First-principles data

When ScGe (Pnma) is calculated with r2SCAN meta-GGA, the shear modulus is 69 GPa and the Young's modulus is 167 GPa.

We ran r2SCAN+rVV10 on Al₃SbTe₃ (Pmm2, orthorhombic) and found that its shear modulus is 21 GPa and its Young's modulus is 53 GPa.

We ran r2SCAN meta-GGA on LaNiO₃ (R3̄c, rhombohedral) and found that its shear modulus is 80 GPa and its Young's modulus is 209 GPa.

We ran r2SCAN meta-GGA on MgZn₃O₄ (Pmn2₁, orthorhombic) and found that its shear modulus is 44 GPa and its Young's modulus is 119 GPa.

We ran r2SCAN meta-GGA on PdBi (P63/mmc) and found that its shear modulus is 26 GPa and its Young's modulus is 72 GPa.

We ran r2SCAN meta-GGA on Cu₄Se₅S (Pmmn, orthorhombic) and found that its shear modulus is 15 GPa and its Young's modulus is 42 GPa.

When KTlRe₂O₈ (I4̄, tetragonal) is calculated with r2SCAN meta-GGA, the shear modulus is 11 GPa and the Young's modulus is 28 GPa.

When ScMg₉N₂ (R3m, rhombohedral) is calculated with GGA-PBEsol, the shear modulus is 32 GPa and the Young's modulus is 81 GPa.

When BiMn₂O₅ (Pbam, orthorhombic) is calculated with r2SCAN+U, the shear modulus is 72 GPa and the Young's modulus is 185 GPa.

We ran GGA-PBEsol on Li₂CoZnH₆ (Fm3̄m, cubic) and found that its shear modulus is 37 GPa and its Young's modulus is 96 GPa.

When calcite CaCO₃ is calculated with r2SCAN meta-GGA, the shear modulus is 33 GPa and the Young's modulus is 88 GPa. In the lab, it shows a shear modulus of 31.81 GPa (calcite, 298 K, Hill average of single-crystal stiffnesses, ultrasonic pulse) and a Young's modulus of 88.3 GPa (polycrystal, 298 K, pressed powder compact, extrapolated to zero porosity, four-point beam flexure).

When TaRe₂B (Cmcm, orthorhombic) is calculated with r2SCAN meta-GGA, the shear modulus is 191 GPa and the Young's modulus is 483 GPa.

We ran r2SCAN+rVV10 on InGeS (P3̄m1, trigonal) and found that its shear modulus is 23 GPa and its Young's modulus is 58 GPa.

When PdV₂S₆ (C2/m, monoclinic) is calculated with r2SCAN+rVV10, the shear modulus is 28 GPa and the Young's modulus is 70 GPa.

When Li2Ca8O9 (P-3m1) is calculated with r2SCAN meta-GGA, the shear modulus is 81 GPa and the Young's modulus is 195 GPa.

When PrNi₂AlSi₂ (Cmmm, orthorhombic) is calculated with GGA-PBEsol, the shear modulus is 79 GPa and the Young's modulus is 199 GPa.

We ran r2SCAN meta-GGA on Li₂BaY₄Te₆ (R3m, rhombohedral) and found that its shear modulus is 22 GPa and its Young's modulus is 56 GPa.

We ran r2SCAN meta-GGA on Tb₂O(SeO₃)₂ (P4₂/ncm, tetragonal) and found that its shear modulus is 52 GPa and its Young's modulus is 135 GPa.

We ran r2SCAN meta-GGA on LiBO2 (C2/m) and found that its shear modulus is 31 GPa and its Young's modulus is 77 GPa.

We ran r2SCAN+rVV10 on InGe2S (P-3m1) and found that its shear modulus is 27 GPa and its Young's modulus is 67 GPa.

We ran r2SCAN meta-GGA on Na₄Li₈Sn₃Sb (I4/mmm, tetragonal) and found that its shear modulus is 20 GPa and its Young's modulus is 49 GPa.

We ran r2SCAN meta-GGA on BaC (C2/m, monoclinic) and found that its shear modulus is 5 GPa and its Young's modulus is 14 GPa.

When Cs₂Na₃InO₄ (P2₁/c, monoclinic) is calculated with r2SCAN meta-GGA, the shear modulus is 18 GPa and the Young's modulus is 48 GPa.

When GaGe₂As (R3m, rhombohedral) is calculated with r2SCAN+rVV10, the shear modulus is 51 GPa and the Young's modulus is 124 GPa.